Relaxed structures from a DFT study of Te on O's site in ZrO2 (P21/c); on the O site with 3 Zr at a mean 2.09 Å

They can include metastable forms, forms that only their symmetry keeps from distorting, and reference structures, such as a clean host or a free molecule. Many lattices were held, and may come from another functional. Learned potentials proposed many of the starting structures, and made any amorphous part.

A supercell with the defect (95 O, 1 Te and 48 Zr atoms, charge +1, net moment 1 μB), relaxed in HSE06:
144
Lattice="-4.2917 -10.4497 -5.2508 4.2917 -10.4497 5.2508 -11.1685 5.2249 5.2802" pbc="T T T"
Zr -3.349 -10.211 -3.715
O -4.971 -9.108 -2.775
O -4.476 -11.777 -2.527
O -4.513 -6.588 -2.517
O -2.646 -14.806 -1.797
O -7.802 -9.603 -1.783
O -2.628 -9.566 -1.826
O -2.67 -4.434 -1.809
Zr -6.056 -10.671 -1.529
Zr -6.068 -5.442 -1.528
Zr -3.817 -13.257 -1.105
Zr -8.966 -8.061 -1.087
Zr -3.823 -8.055 -1.104
O -2.141 -17.48 -0.839
O -7.249 -12.159 -0.777
O -2.082 -12.179 -0.804
O -12.361 -6.998 -0.788
O -7.246 -6.961 -0.814
O -2.087 -6.976 -0.809
O -5.394 -14.353 -0.117
O -0.236 -14.408 -0.122
O -10.529 -9.188 -0.08
O -5.379 -9.173 -0.124
O -0.22 -9.204 -0.122
O -10.547 -3.957 -0.096
O -5.388 -3.975 -0.126
O -0.195 -4 -0.103
O -4.91 -11.694 0.114
O -4.925 -6.497 0.112
O -10.065 -6.492 0.155
O -3.089 -13.894 0.825
O -8.209 -8.714 0.825
O -3.054 -8.714 0.801
O -8.23 -3.502 0.808
O -3.066 -3.494 0.8
O -13.317 -3.472 0.853
Zr -1.389 -18.048 1.126
Zr -1.347 -12.854 1.103
Zr -6.471 -12.806 1.107
Zr -11.62 -7.625 1.133
Zr -6.491 -7.616 1.102
Zr -1.359 -7.6 1.102
Zr -11.617 -2.394 1.141
Zr -6.523 -2.389 1.117
Zr -1.334 -2.413 1.085
Zr 0.903 -15.478 1.514
Zr 0.91 -10.285 1.462
Zr -4.233 -10.216 1.531
Zr -4.285 -5.003 1.512
Zr 0.905 -5.005 1.535
Zr -4.256 -15.397 1.57
Zr -9.392 -10.223 1.551
Zr -9.396 -5.008 1.551
Zr -4.272 0.228 1.569
O -2.489 -16.45 1.787
O -7.682 -11.328 1.849
O -2.5 -11.298 1.83
O -12.81 -6.106 1.843
O -7.677 -6.106 1.84
O -2.561 -6.087 1.822
O -7.691 -0.894 1.86
O -2.548 -0.933 1.851
O -5.824 -14.301 2.533
O -0.656 -14.349 2.505
O -10.97 -9.127 2.544
O -5.804 -9.093 2.512
O -0.578 -9.032 2.507
O -10.956 -3.891 2.541
O -5.835 -3.867 2.506
O -0.673 -3.845 2.504
O -5.853 1.342 2.56
O -5.344 -11.77 2.749
O -0.218 -11.85 2.718
O -5.352 -6.558 2.74
O -5.354 -17.011 2.78
O -10.516 -11.812 2.771
O -10.502 -6.586 2.779
O -0.271 -6.461 2.753
O -10.501 -1.367 2.784
O -5.362 -1.325 2.774
O -3.496 -14.777 3.45
O -3.475 -9.541 3.437
O -3.532 -4.298 3.417
O -8.682 -14.843 3.47
O -8.636 -9.565 3.455
O -8.645 -4.343 3.473
O -8.634 0.829 3.457
Zr -1.777 -10.66 3.746
Zr -6.902 -10.649 3.736
Zr -12.071 -5.449 3.742
Zr -6.92 -5.437 3.737
Zr -1.857 -5.349 3.727
Zr -12.073 -0.237 3.749
Zr -6.919 -15.899 3.767
Zr -12.086 -10.681 3.752
Zr -6.91 -0.232 3.766
Zr 0.484 -13.358 4.134
Zr -4.692 -13.267 4.17
Zr -9.766 -13.241 4.19
Zr -9.828 -8.072 4.178
Zr -4.671 -8.034 4.156
Zr 0.243 -7.767 4.24
Zr -9.836 -2.839 4.194
Zr -4.692 -2.787 4.159
Zr -9.766 2.295 4.192
O 2.359 -12.413 4.321
O -2.991 -12.151 4.45
Te 1.453 -10.191 4.369
O -8.075 -12.166 4.474
O -8.115 -6.953 4.482
O -2.968 -6.92 4.462
O -8.113 -1.747 4.504
O -11.258 -14.416 5.145
O -6.244 -9.167 5.14
O -6.228 -3.935 5.132
O -1.223 -9.1 5.17
O -5.778 -6.47 5.348
O -0.723 -11.75 5.408
O -10.975 -11.717 5.384
O -5.771 -11.706 5.391
O -10.92 -6.5 5.398
O -0.713 -6.392 5.41
O -10.937 -1.295 5.421
O -5.785 -1.267 5.401
O -10.827 3.921 5.381
O -9.082 -8.712 6.102
O -3.958 -8.689 6.099
O -3.892 -3.476 6.053
O -9.038 1.697 6.095
O -9.078 -3.516 6.162
O 1.036 -8.434 6.3
Zr -7.348 -7.632 6.355
Zr -2.237 -7.63 6.411
Zr -7.353 -2.394 6.379
Zr -5.023 -4.992 6.711
Zr -5.111 -10.238 6.791
O -8.532 -11.335 7.089
O -3.343 -6.055 7.077
O -8.428 -6.045 7.132
O -8.551 -0.895 7.114
O -6.685 -9.154 7.785
O -6.615 -3.915 7.751
O -6.012 -6.71 7.924
Zr -7.268 -5.506 8.951
